Computed values

Fe3Ge [Pm-3m], (111) surface, 4.1 Å film
functional: revPBE
density of states within about 0.2 eV of the Fermi energy: 1.003 states/eV per atom
spin polarization near the Fermi level: -56.63 %
largest atomic spin magnetic moment: 2.354 μ_B

hcp Ag(11-20) [P6_3/mmc], d_slab = 5.9 Å
functional: rev-vdW-DF2
remark: doubtful
density of states within about 0.2 eV of the Fermi energy: 0.437 states/eV per atom

TiRuSi(001) [Pnma], d_slab = 14.5 Å
functional: r²SCAN
density of states within about 0.2 eV of the Fermi energy: 0.744 states/eV per atom

LaPt2Si2 [P4/nmm], (110) surface, 8.5 Å film
functional: GGA-PBEsol
density of states within about 0.2 eV of the Fermi energy: 0.328 states/eV per atom

FeCo4(100) [C2/m], d_slab = 7.1 Å
functional: GGA-PBE
density of states within about 0.2 eV of the Fermi energy: 0.966 states/eV per atom
spin polarization near the Fermi level: -66.95 %
largest atomic spin magnetic moment: 2.706 μ_B

CuO(101) [P4_2/mmc], d_slab = 10.3 Å
functional: DFT-LDA
density of states within about 0.2 eV of the Fermi energy: 0.622 states/eV per atom

Heusler FeCo2Ge(110) [Fm-3m], d_slab = 8.0 Å
functional: GGA-PBEsol
remark: doubtful
density of states within about 0.2 eV of the Fermi energy: 0.588 states/eV per atom

Heusler VCo2Sn(110), d_slab = 4.2 Å
functional: GGA-PBEsol
density of states within about 0.2 eV of the Fermi energy: 1.295 states/eV per atom
largest atomic spin magnetic moment: 0.000 μ_B